Simulation summary

HfSeTe in P2₁/m, two-dimensional crystal, 2 monolayers
functional: DFT (LDA)
work function: 5.14 eV

AcZn₂PN₄ in I-42m, neutral P-on-Zn antisite, supercell size: 32 atoms, reference: pure elements
functional: DFT (r2SCAN)
defect formation energy: 2.50 eV

YCu₂O₄ in I4₁/a, Lu dopant on an Y site, substituted fraction x = 1/4
functional: DFT-PBEsol
lattice constant a: 5.594 Å
lattice constant c: 9.509 Å
mean distance from the doped site to its 8 nearest neighbours: 2.325 Å
change in volume per atom: -0.698 %

V₆WMo in Amm2, neutral H in an interstitial position, calculated in a cell of 32 atoms
functional: DFT (r2SCAN)
largest shift of a host atom: 0.087 Å